Computed values

Q: What does HSE06 give for BeHg2SeTe2 in Imm2, no. 44?
A: The electron effective mass is 0.08 m0.

Q: What does PBEsol give for CoCu in P-6m2 (at 2 GPa)?
A: The average volume per atom is 11 Å³/atom.

Q: What does r²SCAN give for YTaBi2O8 in Immm, no. 71?
A: The density ρ is 7.917 g/cm³, the mean nearest-neighbour distance is 2.071 angstrom, the cell length a is 7.029 angstrom, the length of lattice vector b is 7.155 angstrom and the lattice constant c is 13.61 angstrom.

Task: estimate the mBEEF result for Tl2MoBr5I in I4mm, no. 107 (remark: doubtful: it includes the strain energy of another functional's geometry).
Answer: ΔE_f -0.8 eV per atom

Q: What does PBEsol give for BaAgPS4 in I-4 (remark: doubtful: it relaxed to a cell whose proportions differ from the given one's by over 8%)?
A: The hole effective mass (harmonic mean over directions) is 1.990 m0 and the median optical transition energy is 5.505 eV.

Task: estimate the r²SCAN result for BeZn2Se2Te in P3m1, no. 156.
Answer: electron effective mass 0.16 m0

Q: What does r²SCAN give for Na2InBO4 in I-4?
A: The calculated minimum direct band gap is 3.358 eV.

Q: What does PBEsol give for YCuO3 in R-3c, no. 167 (-0.8% biaxial strain in the (0001) plane)?
A: The average volume per atom is 10 Å³/atom.